rutile TiO2 (P42/mnm), vacancy of O next to a vacancy of Ti, charge -1, spin 1/2, about C1 symmetry, nucleus: Ti with 6 O at 1.75 to 2.14 Å, 1.98 Å from the atom with the most spin | DD-PBE0 on HSE06 geometries (remark: this charge is never the stable one) | isotropic ⁴⁷Ti hyperfine coupling a 3.76 MHz | axial ⁴⁷Ti hyperfine coupling b (A∥ = a + 2b) 0.20 MHz | quadrupole coupling eQVzz/h of ⁴⁷Ti 24.7 MHz | net spin on the atom (in its Voronoi cell) -0.026 electrons
the gas-phase dissociation ZrCl(NH2)2 → Zr(NH2)2 + Cl | r2SCAN-D4//ωB97X-D3(BJ) (remark: not checked against measurements; a ground state's spin is unsure) | bond dissociation energy at 0 K 5.55 eV
thermal atomic layer deposition of molybdenum on Mo(110) with MoCp(CO)2(NO) as the precursor and N2H4 as the co-reactant, doses: 10 Pa for 2 s then 100 Pa for 10 s, with 5 s purges | a mean-field microkinetic model on rev-vdW-DF2 (worse than guessing on published processes) (remark: this model missed its lab check; the model has no sink for the precursor's carbon, so any that stays limits growth; saturation is unsure, as dense layers rebuild the surface; no growth of Mo, with solid C favoured; that may be false, as this functional puts deposition too far uphill) | net Mo growth per cycle (200 °C) 0.00 atoms/nm² | net Mo growth per cycle (300 °C) 0.00 atoms/nm²
polar Pca2₁ Hf0.5Zr0.5O2 containing Ca on 3.12% of cation sites together with compensating O-site vacancies on 1.56% of O sites, epitaxial constraint: polar phase (111), biaxial strain -1%, orientation of lowest energy for this phase, 1 SQS, Zr16Hf15CaO63 | r2SCAN+rVV10 | mean Bader charge of Ca 1.58 e | mean Bader charge of Hf 2.73 e | mean Bader charge of Zr 2.69 e | mean Bader charge of O -1.36 e
gaseous HfCpCl, name: chloro(cyclopentadienyl)hafnium | ωB97M-V without VV10//ωB97X-D3(BJ) (remark: a ground state's spin is unsure; spin-contaminated) | dipole moment 3.52 D
dried non-crystalline SiO2 with strained, surface-exposed Si and free OH at an areal density of 1.4 nm⁻², N atom (in C9H24N3Zr; bonded to 2 C and Zr, and to Si of the surface) of reacted Zr(NEtMe)4 (split into C9H24N3Zr (on O and Si) and C3H8N (on Si)), 0.69 nm⁻² coverage | r2SCAN on r2SCAN+rVV10 geometries (remark: one small patch, and a learned potential made the glass; the surface is metastable, as it has a lower form; other products may be lower) | Bader charge of N (ground state) -1.51 e | Bader charge of N (with the core hole, counting its charge) -1.32 e | adsorbate's gain of Bader electrons with the core hole (which overstates the charge transfer) 0.17
δ-Ni2Si(100) slab with one atom of its terminating Ni plane replaced by Al, lattice parameters b < a < c | r2SCAN+rVV10 on rescaled rev-vdW-DF2 geometries (remark: the same calculation in rev-vdW-DF2 missed its lab check on pure metals) | segregation energy (from the like site 4.4 Å deep, negative if this site is favored) -1.03 eV
isolated neutral Ti–Ge diatomic system, different orbitals for different spins, lowest state found | scalar-relativistic PBE0 (remark: unlike r2SCAN's) | net number of unpaired spins (2 Å apart) 2
C54 TiSi2 (Fddd), O migration by the interstitial mechanism, path: the lowest for long-range travel along one line | PBEsol (remark: a rival form or path lies close; not checked against measurements) | migration volume (positive if pressure raises the barrier) 2.0 Å³ | slope of the migration barrier with tensile biaxial strain in the (001) plane -125 meV/% | slope of the migration barrier with tensile strain under uniaxial stress along [100] -8 meV/%
hydroxyl-covered monoclinic HfO2(-111) with OH densities of 2.3 nm⁻² (terminal) and 2.3 nm⁻² (bridging), C atom (bonded to H and 2 C) of intact adsorbed acetylacetone (enol), 0.76 nm⁻² coverage | r2SCAN ΔSCF on r2SCAN+rVV10 geometries (remark: its lab check passed, but had no case like this; at best metastable, as a reacted form is lower; a bond of the surface opens) | core-level C 1s binding energy (from the vacuum level of the adsorbate-free surface, calibrated to one measured line) 288.81 eV
halfway point of the 1/2[1-11](110) slip path in a random bcc W0.75Ta0.25 alloy, no segregation | r2SCAN (remark: rough) | expansion normal to the fault 0.19 Å
formation of BH* and hfac* from BHOC(CF3)(CHC(CF3)(O))* on the (211) facet of Rh, hfac: hexafluoroacetylacetonate | optB88-vdW//rev-vdW-DF2 (remark: the same calculation in rev-vdW-DF2 missed its lab check; further bonds break past the saddle) | activation barrier from the adsorbed reactant 0.74 eV